Simulation summary

HfO2, recoiling Hf atom, monoclinic baddeleyite structure, axes a < b < c, β = 99°, bonded to 7 O, 192-atom cell at 0 K, kicked along [-1 -0.09 0.02], 47° from pointing at a bonded neighbour, on a line that passes 0.8 Å from the O atom 3.5 Å ahead, one trajectory after a recoil of 51.4 eV by r²SCAN molecular dynamics => displacement of the primary knock-on atom from its lattice site at 92.08 fs 3.87 Å, displacement of the primary knock-on atom from its lattice site at 137.9 fs 3.94 Å, displacement of the primary knock-on atom from its lattice site at 207.88 fs 4.19 Å, displacement of the primary knock-on atom from its lattice site at 308.63 fs 4.62 Å, displacement of the primary knock-on atom from its lattice site at 462.38 fs 4.21 Å, displacement of the primary knock-on atom from its lattice site at 694.87 fs 4.51 Å
GaN(10-10), otherwise clean, with a single Al in the closest top site of the same kind not bonded to the site, reaction NH3(g) + CH3* → NH2* + CH4(g) (exchange with a surface group; the molecule's H atom bonds to the surface group's C atom, and the rest of the molecule stays on the surface) at a surface Ga atom, H bonded to a neighbouring N, A = 1.32 nm² per cell by transition-state theory on r²SCAN+rVV10 (remark: not checked against measurements) => log₁₀ of the rate of crossing the barrier from the gas, per free site, in s⁻¹, at p = 1 Torr and T = 700 °C 4.6, log₁₀ of the rate of crossing the barrier from the gas, per free site, in s⁻¹, at p = 1 Torr and T = 900 °C 4.2, log₁₀ of the rate of crossing the barrier from the gas, per free site, in s⁻¹, at p = 1 Torr and T = 1100 °C 4.0, log10 of the rate coefficient in s⁻¹ for crossing the barrier out of the adsorbed state at 700 °C 6.0, log10 of the rate coefficient in s⁻¹ for crossing the barrier out of the adsorbed state at 900 °C 7.3, log10 of the rate coefficient in s⁻¹ for crossing the barrier out of the adsorbed state at 1100 °C 8.2
cleavage of the Si–O bond in Si(OH)F2-OH by aqueous HF, 3 extra explicit H2O, [etchant] = 1 M, associative pathway by ωB97M-V/C-PCM//B3LYP-D4 (remark: this method missed its lab check; in ωB97M-V/SMD it lies below a neighboring minimum, so is no barrier from that side) => relative Gibbs energy of TS2 (hydrogen transfer, 25 °C, separated reactants as zero) 19.1 kJ/mol
gaseous NbO2Br, name: bromodioxoniobium by binary-encounter-Bethe (BEB) theory on G0W0 levels//ωB97X-D3(BJ) (remark: not checked against measurements) => total electron impact ionisation cross-section at 100 eV 11.4 Å², total electron impact ionisation cross-section at 200 eV 9.29 Å², total electron impact ionisation cross-section at 500 eV 5.58 Å², total electron impact ionisation cross-section at 1000 eV 3.41 Å²
amorphous indium gallium oxide with an atomic In:Ga ratio of 3:1, In atom (bonded to 5 O; 3.38 Å from the defect) at an O vacancy holding two H (charge 0; as two H on metals; the missing O was bonded to 4 In; nearest metals In at 2.2 Å, In at 2.2 Å, In at 2.2 Å, In at 2.4 Å and In at 3.7 Å) by r2SCAN (remark: not checked against measurements; a learned potential made the glass; with the core hole its sign may differ) => initial-state In 1s core-level binding energy shift relative to the In average in the defect-free film 0.25 eV, In 1s binding energy shift without final-state effects, relative to the same atom in the absence of the defect -0.01 eV
amorphous mixed oxide of indium, gallium and zinc in the atomic proportions 3:2:1, O atom (bonded to 1 In and 2 Ga; 3.00 Å from the defect) at interstitial H (charge -1; as a hydroxyl; nearest metals Ga at 2.5 Å, In at 2.6 Å, Zn at 2.6 Å, Zn at 3.0 Å and In at 3.1 Å) by r2SCAN (remark: not checked against measurements; a learned potential made the glass; it may ionize in a larger cell; metals trap two of the electrons, and in HSE06 such forms are almost never as stable as charge +1; includes a lasting rearrangement of the glass; without the cell's charged background, about 0.2 eV higher per unit of positive charge; with the core hole its sign may differ) => initial-state O 1s core-level binding energy shift relative to the O average in the defect-free film 0.15 eV, O 1s binding energy shift without final-state effects, relative to the same atom in the absence of the defect 0.06 eV
α-quartz SiO2, Zr-As pair (Zr_Si–As_Si), M_tot = 1 μ_B at q = 0, M_tot = 0 μ_B at q = -1 by HSE06 + one-dimensional multiphonon theory (remark: one charge is never the lowest (negative U); such values missed their lab check badly, and real capture can be far faster) => electron capture cross-section σn at 300 K via direct multiphonon emission, defect charge q = 0 before capture 8e-20 cm², electron capture cross-section σn at 150 K via direct multiphonon emission, defect charge q = 0 before capture 7.1e-21 cm², electron capture cross-section σn at 450 K via direct multiphonon emission, defect charge q = 0 before capture 5.8e-19 cm², Cn (300 K, direct multiphonon capture, defect charge q = 0 before capture) 1.3e-12 cm³/s, Ea of the electron capture cross section around 300 K, defect initially in charge state 0 0.12 eV
reaction Mo(CH2CHCH2)Cp(CO)2* + H* → Mo(CH2CHCH2)(CO)2* + CpH* on Mo(110) precovered with 11.4 H per nm², cell cross-section 1.75 nm^2 by harmonic transition-state theory on rev-vdW-DF2 (remark: this method missed its lab check on clean surfaces' barriers; an adsorbed state may be short-lived; the barrier may be too high, as the path starts above the reactants' lowest state; only an estimate, as no saddle converged; may be too fast, as any rise to the separated fragments isn't counted) => log10 of the site-normalized forward rate constant in s⁻¹ at unit coverages, 200 °C -17.8, log10 of the site-normalized forward rate constant in s⁻¹ at unit coverages, 300 °C -12.1, log10 of the site-normalized forward rate constant in s⁻¹ at unit coverages, 400 °C -8.1
third transition state in the aqueous cleavage of the Si-P bond of SiH2(OH)-PH2 (a cluster model of phosphorus-doped silicon) by NH2O⁻, 3 further explicit waters, etchant at 1 mol/L, associative path; at this point: H transfer by ωB97M-V/SMD//B3LYP-D4 => charge of the central Si in Knizia's intrinsic atomic orbital scheme 1.35 e, leaving-phosphorus IAO charge -0.49 e
amorphous indium gallium oxide with an atomic In:Ga ratio of 2:1, O atom (bonded to 4 In and 1 Ga at 1.95 to 2.56 Å), defect-free quenched configuration #8 by LAK on r²SCAN geometries (remark: such values missed their lab check; a learned potential made the glass) => ¹⁷O quadrupolar coupling constant C_Q 1.69 MHz
perovskite-type BaZrO3 in which niobium replaces 1 of the zirconium atoms and nitrogen replaces 1 of the oxygen atoms in 8 formula units, lowest-energy configuration found, zero stress, space group P4 by r²SCAN+rVV10 (remark: not checked against measurements) => effective coordination number (ECN) of zirconium 6, maximum atomic displacement of Zr relative to its ideal position 0.06 Å, mean distance between niobium and its coordinating neighbours 2.011 Å, smallest nearest-neighbor distance around Nb 1.846 Å, effective coordination number (ECN) of niobium 5.3, maximum atomic displacement of Nb relative to its ideal position 0.17 Å
ZrO2 [P42/nmc], Fe on Zr's site, in the growth that favours it most, with chemical potentials relative to the elements of -2.59 eV for Fe and -8.96 eV for Zr by r²SCAN with HSE06 band edges (remark: not checked against measurements) => formation energy with the Fermi level at midgap 0.57 eV
otherwise adsorbate-free Si(001)-2×1 at +1.5% in-plane strain, reaction SiH2Cl* → SiHCl* + H* (decomposition of an adsorbed fragment; the group's H moves to a surface Si atom that is two bonds from its site) at the two atoms of one dimer (Si-SiH2Cl and Si-Cl), periodic surface cell, 2.44 nm² by RPBE//r²SCAN+rVV10 (remark: r2SCAN+rVV10 missed its lab check on barriers; a bare dimer is flat rather than buckled in some state; a ligand bridges two atoms, which the equation doesn't show; a spin crossing wasn't calculated; a state may be no true minimum; its electronic state is in doubt; on this stretched face a flat dimer may be lower; the reference surface relaxed to a lower form) => reverse activation energy 0.62 eV
interstitial F at the (11-21) twin boundary in TaN with the WC structure, most energetically favourable site, 1 impurity atom per 0.66 nm² by r2SCAN => solute-to-nearest-Ta distance for the F solute 1.96 Å, solute-to-nearest-N distance for the F solute 2.21 Å, Bader charge on the F solute atom -0.77 e, volume of the Voronoi polyhedron around the F solute 10.4 Å³
[WO(OH)3(H2O)2](aq) + C4H6O6 ⇌ [WO(C4H4O6)(OH)(H2O)](aq) + 3 H2O, ligand, in any protonation state: L-tartrate by PBE0-D3(BJ)/SMD//B3LYP-D4 with 12 explicit outer waters (remark: not checked against measurements, and ωB97M-V/SMD's mean absolute error on binding constants is 2.5 log units) => log_10 K (25 °C) 6.8
amorphous gallium zinc oxide with an atomic Ga:Zn ratio of 1:2, Zn atom (bonded to 3 O; to 4 O without the defect; 2.12 Å from the defect) at an O vacancy (charge +2; the missing O was bonded to 1 Ga and 2 Zn; nearest metals Zn at 2.1 Å, Zn at 2.1 Å, Ga at 2.5 Å, Zn at 2.9 Å and Zn at 3.3 Å) by r2SCAN (remark: such values missed their lab check; a learned potential made the glass; includes a lasting rearrangement of the glass) => ⁶⁷Zn C_Q 44.4 MHz, asymmetry ηQ of the quadrupole coupling tensor 0.46
TiSi2 [Fddd], random distribution of Pt on the Ti sublattice, 36% of Ti sites, equivalent to 11.9 per 100 total lattice sites, no thermal vibrations, isotropic average by r²SCAN + Kubo-Greenwood on PBEsol geometries (remark: many defects may have changed form on relaxing; a cell changed shape, which a film might not allow) => electrical resistivity in the T → 0 limit 223 μΩ·cm, residual electrical resistivity normalized by defect concentration 19 μΩ cm per % of sites
hydroxylated (0001) surface of wurtzite ZnO with 5.6 bridging OH groups per nm², Cl atom (bonded to Zn of the surface) of reacted AlCl3 (split into AlCl2 (on O and Zn) and Cl (on Zn)), surface concentration Γ = 0.92 nm⁻² by r²SCAN on r²SCAN+rVV10 geometries (remark: the slab has an unscreened polarization field; other products may be lower) => ground-state partial charge on Cl from Bader analysis -0.68 e, Q_Bader of Cl (final state, incl. core-hole charge) 0.02 e, gain in QTAIM electron population of the adsorbate due to the core hole (exaggerates the charge transfer) 0.28
sp²-bonded amorphous BN, reaction B-N + H2S → B-SH + H-N of one molecule with one B-N bond, site-averaged over 3 representative bonds by PBE0-D3(BJ) on r²SCAN+rVV10 geometries (remark: the same calculation in r2SCAN+rVV10 missed its lab check on reaction energies; the glass is a bond-switching model; at some sites the attacked bond doesn't fully break) => overall reaction energy from the free gas molecule and guest-free glass to the product (negative if downhill) 0.53 eV
single adatom of Pd at a step of type A (square microfacet) on Rh(111) by transition-state theory on PBEsol (remark: the same calculation in r2SCAN+rVV10 missed its lab check on barriers) => edge-diffusion jump rate per path along the base of the step at 25 °C 2600 s⁻¹, edge-diffusion jump rate per path along the base of the step at 100 °C 180000 s⁻¹, edge-diffusion jump rate per path along the base of the step at 250 °C 2.3e+07 s⁻¹, edge-diffusion jump rate per path along the base of the step at 400 °C 3.4e+08 s⁻¹
zinc-blende GaAs [F-43m], N-Ga pair (N_As–Ga_As), charge 0, spin 1, about Cs symmetry, nucleus: As with 4 Ga at 2.44 to 2.56 Å, 3.81 Å from the atom with the most spin, mean of 2 alike by r²SCAN on HSE06 geometries (remark: the ground state is unsure; the isotropic part lacks core polarization; in a test radical the isotropic part was over 25% off the all-electron value) => isotropic hyperfine coupling to arsenic-75 29.4 MHz, ⁷⁵As anisotropic hyperfine constant b (A∥ = a + 2b) 6.75 MHz
2H-MoTe2 [P63/mmc], B atom occupying a Mo lattice site (B_Mo) by r²SCAN+rVV10 with HSE06 band edges (remark: this method missed its lab check on levels) => ZPL for capture of a valence-band hole (initial charge state -1) 0.61 eV, structural relaxation energy after a defect of charge -1 captures a hole 0.08 eV, photoluminescence linewidth at 300 K for recombination of a valence-band hole with the defect in charge state -1 0.15 eV
amorphous mixed oxide of indium, gallium and zinc in the atomic proportions 1:4:1, O atom (bonded to 1 In and 2 Ga; 3.88 Å from the defect) at interstitial H (charge -1; as a hydroxyl; nearest metals Ga at 2.5 Å, In at 2.7 Å, In at 2.8 Å, In at 3.2 Å and Ga at 3.2 Å) by LAK on r²SCAN geometries (remark: such values missed their lab check; a learned potential made the glass; metals trap two of the electrons, and in HSE06 such forms are almost never as stable as charge +1) => ¹⁷O quadrupolar coupling constant C_Q 4.45 MHz
4H-SiC:Se (P63mc, 1.56% of C sites, [Se] = 7.6×10²⁰ cm⁻³), neutral charge state, periodic dopant images, hexagonal site coordinated by 4 Si, cell held at the pristine r2SCAN lattice, point symmetry m (Cs), SOC neglected by LAK on r²SCAN geometries (remark: not checked against measurements; another form is close in energy, and other methods may prefer it; one dopant per cell can't show mixed charge states) => number of free carriers per dopant atom in the host bands 0.00